First-principles data

WMoPdSi3 (space group Amm2)
functional: MACE-MPA-0 (machine-learned potential)
E$_f$: -0.2 eV/atom